First-principles data

With DFT (r2SCAN), we obtain for Co3Ni2BeGe3 (P6_3/mmc) a shear modulus of 64 GPa and a Young's modulus of 171 GPa.
With DFT (r2SCAN), we obtain for ordered K0.5Na0.5P (P2_12_12_1) a density of 2.04 g/cm³, an energy above competing phases of 14 meV/atom and a cohesive energy of 2.70 eV/atom.
With r2SCAN+U, we obtain for MgAl7Mo8O24 (P1) a formation energy of -2.5 eV/atom.
Calculations on LaMgGa (20-21) (P-62m) with DFT (r2SCAN) yield a surface energy of 1.1 J/m2.
With r2SCAN+rVV10, we obtain for La9C56 (C2/m) a formation energy of -0.1 eV/atom.
Calculations on ThV2Si2N (102) (P4/mmm) with DFT (r2SCAN) yield a surface energy of 1.8 J/m2.
Calculations on AgRh2O4 (P2/m) with DFT (r2SCAN) yield a net magnetic moment of 0.0 μB/atom.
With DFT (r2SCAN), we obtain for ordered Mg0.2Zn0.8Se (Pmn2_1) a bulk modulus of 63 GPa.
With r2SCAN+rVV10, we obtain for AgTaF8 (Cmcm) a net magnetic moment of 0.0 μB/atom.
With DFT (r2SCAN), we obtain for TaNb2B4 (101) (Immm) a surface energy of 2.9 J/m2.
With DFT (r2SCAN), we obtain for Mg2ZrO4 (C2/m) a net magnetic moment of 0.0 μB/atom.
Calculations on BaOsF6 (11-20) (R-3) (sites: 1) with the study of adsorption in the RPA (on RPBE's orbitals and r2SCAN's structures) yield an adsorption energy of H in the RPA of 0.31 eV.
With hybrid DFT (HSE06), we obtain for Na2Y2B2TeO10 (P2_1/c) a calculated band gap of 5.0 eV.
With DFT-PBEsol, we obtain for VW3C4 (P6_3/mmc) a net magnetic moment of 0.0 μB/atom.
Calculations on SbAsO4 (P2_1/c) with hybrid DFT (HSE06) yield a net magnetic moment of 0.0 μB/atom.
With r2SCAN+U+rVV10, we obtain for Cu3Si4O10(OH)2 (P-1) a barrier to sliding of 4.97 meV/Å² and a barrier to sliding, at the harder gap if there are two of 4.97 meV/Å².
Calculations on KNi4Ge3 (P4/mmm) with DFT (r2SCAN) yield a net magnetic moment of 0.0 μB/atom.
With DFT (r2SCAN), we obtain for Cs2Li3WAs3Se (Pc) a density of 4.65 g/cm³, an energy above competing phases of 32 meV/atom and a cohesive energy of 3.31 eV/atom.
With hybrid DFT (HSE06), we obtain for La2Mo6S9 (P-1) a calculated least direct gap of 1.82 eV and a calculated band gap with spin-orbit coupling of 1.74 eV.
With DFT (r2SCAN), we obtain for a neutral N monovacancy in ScRe3N6 (P6_322) a change of the net moment by a vacancy of 1 μB.
With r2SCAN+rVV10, we obtain for ReN2H (P3m1) a density of 10.09 g/cm³, a cohesive energy of 5.25 eV/atom and a states at Fermi level of 0.018 per eV per atom.
With DFT (r2SCAN), we obtain for Zr2TaSn2C2 (P-3m1) a density of 8.70 g/cm³, an energy above competing phases of 51 meV/atom, a cohesive energy of 6.50 eV/atom and a states at Fermi level of 0.34 per eV per atom.
With DFT (r2SCAN), we obtain for Ta3Co3GaSb2 (Imm2) a density of 11.47 g/cm³, an energy above competing phases of 58 meV/atom, a cohesive energy of 5.38 eV/atom and a states at Fermi level of 0.48 per eV per atom.
Calculations on Ba2FeS4 (P-1) with r2SCAN+rVV10 yield a net magnetic moment of 0.0 μB/atom.